Calculated properties

When [Ga(H₂O)₆]³⁺(aq) + C₄H₄O₆²⁻(aq) ⇌ [Ga(C₄H₄O₆)(H₂O)₄]⁺(aq) + 2 H₂O (ligand, in any protonation state: L-tartrate) is calculated with LC-ωPBE-D3(BJ)/SMD//B3LYP-D4 with no outer waters (remark: the same calculation in ωB97M-V/SMD missed its lab check; the method's mean absolute error on like measurements is 8.8 log units), the decadic logarithm of the complexation constant at 25 °C is 20.3.
When the gas-phase dissociative electron attachment e⁻ + HMe-amd → CH3NHCNCH3 + CH3⁻ (parent molecule: N,N'-dimethylacetamidine) is calculated with CCSD(T)//ωB97X-D3(BJ) (remark: not checked against measurements), the thermodynamic threshold energy at 0 K is 3.75 eV.
We ran LC-ωPBE-D3(BJ)/SMD//B3LYP-D4 on the aqueous oxidation of the Si-Si bond of SiH(OSiH3)(SiH3)-SiH3 (a cluster model of silicon's native oxide) by HO2⁻ (3 further explicit waters, etchant at 1 mol/L, multistep oxidation) (remark: this method missed its lab check; the change with temperature is unreliable) and found that its per-bond log10 TST rate (rate in s⁻¹) for 1 M etchant at T = 80 °C is 6.0.
We ran r2SCAN on an In atom (neighbours O at 2.02, 2.05, 2.12 and 2.15 Å; nearest metal Zn at 3.14 Å; 3.97 Å from the defect) at an O vacancy holding one H (charge 0; as H on metal; the missing O was bonded to 2 Ga and 1 Zn; nearest metals Ga at 1.9 Å, Zn at 2.5 Å, Ga at 2.7 Å, Zn at 3.1 Å and Zn at 3.2 Å) in amorphous mixed oxide of indium, gallium and zinc in the atomic proportions 1:1:2 (remark: a learned potential made the glass; this form is never the stable one in HSE06) and found that its N_s↑ − N_s↓ in the atom's PAW sphere is 0.002 electrons, its p-projected spin density integrated over the atomic PAW sphere is 0.001 electrons and its local d spin magnetization in the PAW sphere is 0.000 electrons.
When Hf on Al's site in α-Al2O3 [R-3c] (charge 0, spin 1/2, about C3 symmetry, nucleus: O with 3 Al at 1.84 to 2.00 Å and 1 Hf at 2.17 Å, 2.17 Å from the atom with the most spin, mean of 3 alike) is calculated with HSE06, the p-projected spin magnetization within the atom's PAW sphere is 0.007 electrons.
We ran HSE06 ΔSCF on r2SCAN geometries on an O atom (neighbours Zn at 1.95 Å (which has 4 O), Zn at 1.96 Å (5 O), In at 2.13 Å (5 O); 2.34 Å from the defect) at interstitial H (charge -1; as H on metal; nearest metals Zn at 1.7 Å, Zn at 1.8 Å, Zn at 2.2 Å, Zn at 2.7 Å and Zn at 2.9 Å) in amorphous mixed oxide of indium, gallium and zinc in the atomic proportions 1:1:4 (remark: not checked against measurements; a learned potential made the glass; usually not the lowest form at this charge; without the cell's charged background, about 0.2 eV higher per unit of positive charge) and found that its O 1s core-level binding energy shift relative to the O average in the defect-free film is -0.97 eV.
We ran G₀W₀@r2SCAN + r2SCAN relaxation energies on H substituting for O (H_O) in hexagonal germanium oxide (remark: the host's gap may be too narrow; the carriers probably lie mostly on the host's atoms; not converged with the cell's size; not checked against measurements) and found that its (0/-) CTL above the VBM is 5.32 eV.
When the aqueous cleavage of the Si-O bond of Si(OSiH3)2(CH3)-OSiH3 (a cluster model of a low-k organosilicate) by acetic acid (adduct-free direct pathway, 1 M etchant, 3 added explicit waters) is calculated with ωB97M-V/SMD//B3LYP-D4 (remark: this method missed its lab check; the change with temperature is unreliable), the Gibbs free energy of activation ΔG‡ at 80 °C for the greatest climb from the reactants or any previously reached minimum is 106.9 kJ/mol and the per-bond log10 TST rate (rate in s⁻¹) for 1 M etchant at T = 80 °C is -3.0.